First-principles data

| crystal | space group | case | functional | theoretical bandgap energy [eV] |
|---|---|---|---|---|
| AuCoPd2As2 | P-4m2 | - | AM05 | 0.0 |
| Pb4ZnS4Se | R3m | - | DFT-HSE06 | 1.4 |
| Pd3MgO6 | Cmmm | - | HISS | 1.9 |
| HgPb3S3Se | Pmmm | - | r2SCAN+rVV10 | 0.0 |
| Hf2GeN4 | I-42d | [001] axis strained by +2.4%, remaining dimensions unchanged | DD-RSH-CAM | 3.2 |
| GaAlB2As4 | Cm | - | DFT-PBEsol | 0.5 |
| Mg2BeS3 | Cc | +1.5% shear strain between [010] and [001] | r2SCAN+D3(BJ) | 3.8 |
| half-Heusler TaPtGa | - | - | DD-r2SCANH | 1.5 |
| MgHfSiO5 | Cc | external pressure of 12 GPa | DFT-r2SCAN | 5.2 |
| CaLaPdZn2 | Imm2 | +1.2% biaxial strain parallel to (100) | DFT-PBEsol | 0.0 |
| Mo2SSe2Te | Pm | (001) biaxial strain, ε∥ = +2%, ε⊥ = 0 | MVS | 0.7 |
| HfNi5 | Cmmm | +1.5% biaxial strain parallel to (100) | HISS | 0.0 |